Calculated properties

Compound, Case, Functional, Remark, Result
a Si dangling bond (backed by three Si) near the interface of SiO2 on Si(001) (model 3), "0.8 Å into the Si from interface 2, total charge 0, reaction: Si• + H2O → Si-OH + H", RPBE, "one path at one site in one model; the bonds that change differ from those named; the released atom ends up bonded, not free; an end point may not be fully relaxed; the path dips below its end; the products have a lower arrangement; not checked against measurements", "FS energy referenced to the separated reactants, neutral dangling bond and gas-phase H₂O 0.62 eV"
gas-phase reaction Si(OCH3)3(CH2CH2CH3) + cyclo[NHSiH2NHSiH2] → Si(OCH3)2(CH2CH2CH3)(NHSiH2NHSiH2OCH3), second reactant: a molecular model of a silazane ring of two Si; surface modeled: silicon nitride, PW6B95-D3(BJ)//ωB97X-D3(BJ), not checked against measurements; a structure keeps a stray imaginary mode; a lower saddle may exist, "TS enthalpy at 298 K relative to separated reactants (singlet pathway, step 2 of 2) 6.3 kJ mol⁻¹"
pre-reaction complex of the gas-phase ligand exchange TiHF₃ + BH₃ → TiH₂F₂ + BH₂F, spin singlet, ωB97X-D3(BJ), -, r(B–F) for the bond made in the reaction 3.20 Å; Mayer bond order for the boron–fluorine bond established in the course of the reaction 0.00
amorphous In-Zn oxide (In:Zn = 1:2), "Zn atom (bonded to 4 O at 1.94 to 2.02 Å), defect-free, quenched sample 4", r2SCAN with semicore states, such values missed their lab check; a learned potential made the glass, ⁶⁷Zn C_Q 14.9 MHz